Dy3GaS6 (Cmc21): calculated and measured properties

### Density
| source | value | notes |
|---|---|---|
| r2SCAN+rVV10 | 5.54 g/cm³ | calculated |
| r2SCAN | 5.47 g/cm³ | calculated |
| HSE06+D3 | 5.73 g/cm³ | calculated |
| expt. | 5.58 g/cm³ | orthorhombic, X-ray density |